According to r²SCAN+rVV10, the PdTe₂/1L α-In₂Se₃ (tetrahedral In down) contact has a work of adhesion W_adh for rigid separation of 0.292 J/m^2, an interfacial separation d_int of 3.10 angstrom, a WF of the contact of 4.78 eV and an E_vac(with sheet) − E_vac(without sheet) of 1.22 eV.

According to r²SCAN+rVV10, monolayer phosphorene on Pb(111) has a work of adhesion W_adh for rigid separation of 0.488 J/m^2, an interfacial separation d_int of 3.25 angstrom, a WF of the contact of 3.88 eV and an E_vac(with sheet) − E_vac(without sheet) of 0.515 eV.

According to r²SCAN+rVV10, monolayer ZrS2 on Nb(110) (remark: the sheet didn't stay whole) has a work of adhesion W_adh for rigid separation of 2.90 J/m^2, an interfacial separation d_int of 1.87 angstrom, a WF of the contact of 4.65 eV and an E_vac(with sheet) − E_vac(without sheet) of 0.600 eV.

At the r²SCAN+rVV10 level, the Pb(100)/1L InSe contact shows a work of adhesion W_adh for rigid separation of 0.320 J/m^2, an interfacial separation d_int of 3.20 angstrom, a WF of the contact of 3.95 eV and an E_vac(with sheet) − E_vac(without sheet) of 0.301 eV.

At the r²SCAN+rVV10 level, monolayer HfS2 on NiAl(110) shows a work of adhesion W_adh for rigid separation of 0.614 J/m^2, an interfacial separation d_int of 2.37 angstrom, a WF of the contact of 4.89 eV and an E_vac(with sheet) − E_vac(without sheet) of 0.0962 eV.

At the r²SCAN+rVV10 level, the Cu(100)/1L BiOI contact shows a work of adhesion W_adh for rigid separation of 0.592 J/m^2, an interfacial separation d_int of 2.60 angstrom, a WF of the contact of 4.63 eV and an E_vac(with sheet) − E_vac(without sheet) of -0.396 eV.

According to r²SCAN+rVV10, monolayer WS2 on Ru(10-10) has a work of adhesion W_adh for rigid separation of 1.64 J/m^2, an interfacial separation d_int of 2.23 angstrom, a WF of the contact of 4.83 eV and an E_vac(with sheet) − E_vac(without sheet) of -0.143 eV.

According to r²SCAN+rVV10, the Pd(110)/1L SnS contact (remark: the sheet didn't stay whole) has a work of adhesion W_adh for rigid separation of 2.85 J/m^2, an interfacial separation d_int of 1.39 angstrom, a WF of the contact of 4.87 eV and an E_vac(with sheet) − E_vac(without sheet) of -0.836 eV.